According to r2SCAN meta-GGA, the tetragonal LaMn2Si2(105) surface (space group I4/mmm, No. 139) has a surface energy of 1.4 J/m2.

According to r²SCAN with independent particles and G0W0's gap, at long wavelengths, hexagonal Ca3SbBO3 (space group P63/mmc, No. 194) (gap: G0W0, wavelength: 589, thickness: 500) has a long-wave refractive index by independent particles of 2.16 and a long-wave birefringence by independent particles of 0.051.